{"compound": "Cs2 O1", "space_group": "Fd-3m, #227", "method": "HSE06 under pressure (with r2SCAN+rVV10's cells and pressures)", "dE_g/d(ln V) (HSE06) [eV]": -4.90, "volume deformation potential aV of the smallest direct HSE06 gap [eV]": -6.11}
{"compound": "Cs1 Cu3 O2", "space_group": "P-3m1, #164", "method": "HSE06 under pressure (with r2SCAN's cells and pressures)", "dE_g/d(ln V) (HSE06) [eV]": 1.22, "volume deformation potential aV of the smallest direct HSE06 gap [eV]": -1.30}